Formula & Space group & Case & Functional & Remark & Result & measured \\
\hline
Ga2AsBr & R3m & - & DFT-LDA & - & hole mass (harmonic mean over directions) 0.552 m_e & - \\
O3-type CrNaO2 & - & -3% uniaxial strain along [1-100] & DFT-LDA & not the ground state & volume 9.5 Å³ per atom & - \\
rhombohedral ScGa3O6 & R3 & - & GGA-PBE & - & hole mass (harmonic mean over directions) 1.978 m_e & - \\
orthorhombic AlBNAs & Pmm2 & - & PW91 & doubtful: it includes the strain energy of another functional's geometry & formation energy -0.32 eV per atom & - \\
TiSnSe & P3m1 & - & MACE-MPA-0 (machine-learned potential) & without LO-TO splitting & highest zone-center phonon 234 cm⁻¹ & - \\
rock-salt KF & - & +1% uniaxial strain along [001] & GW (G0W0 from LDA) & - & calculated smallest direct gap 10.16 eV & unstrained KF (Fm-3m): band gap 10.8 eV \\
orthorhombic Ni3B & Pnma & +2.4% uniaxial strain along [010] & PET-OMat-S (machine-learned potential) & - & energy relative to the unstrained cell 3.083 meV/atom; uniaxial stress, positive in tension 4.275 GPa & - \\
hexagonal Ge3Si & P63mc & +4.5% shear strain between [0001] and [1-100] & GFN1-xTB (tight binding) & - & energy relative to the unstrained cell 4.563 meV/atom; shear stress 1.357 GPa & - \\
Fe2Co2PtNi3 & P4mm & - & EAM (force field) & without LO-TO splitting & highest zone-center phonon 300 cm⁻¹ & - \\
hexagonal Ru4GeSi & P-6m2 & at 2 GPa & MACE-MPA-0 (machine-learned potential) & - & volume 13.6 Å³ per atom & - \\
cubic KCsSiF6 & F-43m & +1.5% uniaxial strain along [110], other dimensions held & HSE06@PBE & - & calculated smallest direct gap 9.352 eV & - \\
NbSe2 & - & sheet, +1.5% biaxial strain in its plane & GFN1-xTB (tight binding) & without LO-TO splitting & highest zone-center phonon 251 cm⁻¹ & - \\
hexagonal YLaH6O6 & P-6 & - & MS2 & - & electron effective mass 0.58 electron masses & - \\
cubic WGe & P213 & - & GGA-PBEsol & - & volume 15.2 Å³ per atom & - \\
tetragonal NbTa2C3 & I4/mmm & - & GGA-PBE & - & volume 11.2 Å³ per atom & - \\
tetragonal Na2KPS4 & I-42m & on the lattice of KAg2PS4 & GGA-PBE & without LO-TO splitting & highest zone-center phonon 548 cm⁻¹ & - \\
HfSn2PtSe8 & C2/m & - & MACE-MPA-0 (machine-learned potential) & - & shear modulus (Hill average) 13.45 GPa; Young's modulus (Hill average) 34.48 GPa; Poisson's ratio (Hill average) 0.282; longitudinal speed of sound in a polycrystal 2.632 km/s; transverse speed of sound in a polycrystal 1.450 km/s; elastic Debye temperature 160.6 K & - \\
tetragonal Sn3PbBa2O9 & P4/mmm & +3% uniaxial strain along [100] & r²SCAN & - & calculated band gap 1.56 eV & - \\
BaSrF4 & P4/mmm & +2% biaxial strain in the (100) plane & GGA-PBE & - & lattice constant c 6.229 Å; density 4.373 g/cm³; mean distance to the nearest neighbour 2.607 Å; shortest distance from Ba to its first shell of neighbours 2.680 Å; longest distance from Ba to its first shell of neighbours 2.724 Å; strain normal to the (100) plane -1.728 % & - \\
tetragonal PdSe & P42/m & - & GGA-PBEsol & - & density of states within about 0.4 eV of the Fermi level 0.219 states/eV per atom & - \\
BaV2Ga2O7 & P1 & - & r²SCAN & - & largest spin moment on one atom 1.820 μB & - \\
orthorhombic Hf3SiO4 & Imm2 & - & GGA-PBE & - & volume 12.8 Å³ per atom & - \\
monoclinic ZnMgO2 & C2/m & +3% uniaxial strain along [010] & MACE-MPA-0 (machine-learned potential) & - & energy relative to the unstrained cell 5.923 meV/atom; uniaxial stress, positive in tension 6.149 GPa & - \\
monoclinic Ti3ZrSi4 & Pm & - & LAK & - & density of states within about 0.2 eV of the Fermi level 0.253 states/eV per atom & - \\